Calculated properties

formula	symmetry	system	functional	remark	result
Al3 As2 B4 Sb5	Imm2, no. 44	-	AM05	doubtful: it includes the strain energy of another functional's geometry	energy of formation 0.24 eV per atom
Al12 Cr1	Im-3, no. 204	lattice fixed to that of CrPd12	optB86b-vdW	-	density of states within about 0.4 eV of the Fermi level 0.381 states/eV per atom